First-principles data

Formula & Space group & System & Theory & Remark & Result & lab value \\
\hline
YAgTe2 & P-42_1m & - & HSE06+D3 & - & magnetization M 0.0 μ_B/atom & - \\
TeO2 & P2_1/c & - & HSE06 & - & theoretical E_gap 3.3 eV & TeO2 (amorphous): optical gap 3.79 eV (bulk glass) \\
GaGe3Te & R-3m & - & HSE06 & - & theoretical E_gap 0.7 eV & - \\
CsCl-type NiGa & - & - & r2SCAN & - & 300 K resistivity of 8-nm-wide square nanowires calculated with the r²SCAN functional 21.6 μΩ cm & - \\
CaNi2As2 & I4/mmm & wavelength: 520, thickness: 10 & r2SCAN & - & smallest eigenvalue of the plasma frequency tensor 4.35 eV; width of the transparency window above the lowest plasmon 0.00 eV; reflectivity at 520 nm 52 %; plasmonic FOM (−Re ε/Im ε) at 520 nm 0.21; L* 76; CIE a* -8 & - \\
Na3Pt4B2 & Amm2 & - & PBEsol & - & calculated density 9.39 g/cc; density of states at the Fermi energy 0.12 per eV per atom & - \\
WO3 & Fd-3m & - & r2SCAN & - & magnetization M 0.0 μ_B/atom & - \\
Li3NdBi2 & P-3m1 & - & r2SCAN+rVV10 & - & formation energy from the elements -0.8 eV/atom & - \\
KNaSiF6 & F-43m & - & r2SCAN & without LO-TO splitting & highest-frequency Γ mode without LO–TO splitting 720 cm-1 & - \\
wurtzite ZnO & P63mc & - & r2SCAN & - & CBM effective mass 0.21 m_e & electron mass 0.28 m_e (hexagonal (C6v), single crystal) \\
Hf3ZrPb2C2 & P3m1 & - & r2SCAN, for the best-conducting or the mean polarisation & - & lowest plasmon energy (best-conducting or mean polarization) 8.05 eV & - \\
SbSI & P3m1 & - & r2SCAN+rVV10 & - & min ω_opt(Γ) 64 cm-1; highest zone-centre vibrational frequency including the LO shift 260 cm-1; average polar-mode frequency ⟨ω⟩ 71 cm-1 & - \\
NaGaTe2 & I4/mcm & - & r2SCAN+rVV10 & - & total (electronic + ionic) dielectric constant 16 & - \\
SrZnSnSe4 & I222 & - & r2SCAN & - & magnetization M 0.0 μ_B/atom & - \\
Hg2Sn3S8 & R-3m & - & HSE06 & - & theoretical E_gap 1.5 eV & - \\
LiCaP & Pnma & - & a calculation of effective masses (r2SCAN on HSE06+D3's structure, without spin-orbit coupling) & - & average hole effective mass 0.43 m_e; conduction-band density of states effective mass 0.80 m_e; electron effective mass in the lightest direction 0.24 m_e; effective electron mass mn* in the direction of largest mass 1.73 m_e; splitting between the lowest and next conduction bands at the conduction band minimum 0.52 eV; hole density-of-states effective mass 0.49 m_e & - \\
Na2HgSiS4 & I-4 & - & r2SCAN+rVV10 & - & calculated density 3.52 g/cc; cohesive energy of the solid 3.44 eV/atom & - \\
BiTaOF6 & P2_1 & - & r2SCAN & - & magnetization M 0.0 μ_B/atom & - \\
BeSiP2 & P-4m2 & carriers: holes, per-atom: 0.1 & r2SCAN & - & r2SCAN Tc for p-type doping of 0.1 holes per atom 6.5 K; anisotropic Tc at a doping of 0.1 holes per atom (r2SCAN) 6.8 K; EPC constant λ at a p-type doping level of 0.1 holes/atom (r2SCAN) 0.58; ω_log (r2SCAN, 0.1 holes/atom) 31.1 meV & - \\
malayaite (CaSnSiO5) & - & - & a calculation of effective masses (r2SCAN on HSE06's structure, without spin-orbit coupling) & - & average hole effective mass 2.93 m_e; conduction-band density of states effective mass 0.44 m_e; electron effective mass in the lightest direction 0.41 m_e; effective electron mass mn* in the direction of largest mass 0.47 m_e; splitting between the lowest and next conduction bands at the conduction band minimum 2.76 eV; hole density-of-states effective mass 6.81 m_e & - \\
C14 MoBe2 & - & - & r2SCAN & - & calculated density 6.09 g/cc; decomposition energy (negative if stable) -108 meV/atom; cohesive energy of the solid 4.74 eV/atom; density of states at the Fermi energy 0.32 per eV per atom & density 6.058 g/cm³ (X-ray density) \\
CaAs3 & C2/m & - & r2SCAN & - & formation energy from the elements -0.7 eV/atom & - \\
CdAlCl4 & P-1 & scheme: MBD-FI, parts: layers & HSE06 without dispersion (on r2SCAN+D4's structures) & - & HSE06 exfoliation energy without dispersion correction -1.6 meV/Å^2 & - \\
TlF & P4/nmm & - & r2SCAN+rVV10 & - & magnetization M 0.0 μ_B/atom & - \\